Calculated properties

* α-cristobalite SiO2(101) with 4.9 single silanols per nm², band of the bend of OH bonded to Ga and Si (one mode per cell) at the reacting site after the step O-SiMe3* + GaMe3 → O-GaMe2* + SiMe4 (earlier: SiMe3(NMe2) binds at O-H and loses NMe2 as HNMe2), 1.6 nm² cell: r²SCAN+rVV10 (remark: not checked against measurements; the product may have lower forms) IIR per cell (E ⊥ surface) 77 km/mol